| Crystal | System | Functional | Remark | Piezoelectric constant d31 [pm/V] | Piezoelectric constant d32 [pm/V] | Piezoelectric constant d15 [pm/V] | Piezoelectric constant d24 [pm/V] |
|---|---|---|---|---|---|---|---|
| polar orthorhombic (space group No. 29) Hf0.5Zr0.5O2 co-substituted with Gd (6.25% of cation sites) and Ge (3.12% of cation sites) plus compensating O-site vacancies (1.56% of O sites) | σ = 0, Zr15Hf14Gd2GeO63 SQS (one configuration), monodomain, direction 1 = longest axis, direction 3 = +P defined from the fluorite structure | DFT-LDA | not checked against measurements | -0.9 | -1.9 | 0.7 | 10.2 |
| Pca2₁ Hf0.5Zr0.5O2 with 18.8% Ho on cation sites, compensated by vacancies on 4.69% of O sites | σ = 0, Hf13Zr13Ho6O61 SQS (one configuration), monodomain, direction 1 = longest axis, direction 3 = +P defined from the fluorite structure | DFT-LDA | not checked against measurements; the polar phase is strongly distorted; a more distorted form of the stress-free polar phase is lower | 15.0 | -2.4 | 9.5 | 16.0 |
| Pca2₁ Hf0.25Zr0.75O2 with 6.25% Al on cation sites, compensated by vacancies on 1.56% of O sites | σ = 0, Zr23Hf7Al2O63 SQS (one configuration), monodomain, direction 1 = longest axis, direction 3 = +P defined from the fluorite structure | r2SCAN+rVV10 | not checked against measurements | -3.5 | -3.3 | -3.9 | 14.4 |